Simulation summary

When 2H-tungsten disulphide (P63/mmc) is calculated with HSE06+SOC, the σaa/τ at zero doping and T = 900 K is 0.00070 ×10¹⁸ per Ω m s and the ratio of c-axis electrical conductivity to relaxation time at 900 K without doping is 0.00049 ×10¹⁸ per Ω m s. When rhombohedral Al1 Si1 Te1 (R-3m) is calculated with HSE06+SOC, the ratio of electrical conductivity to relaxation time at 900 K without doping is 0.0015 ×10¹⁸ per Ω m s.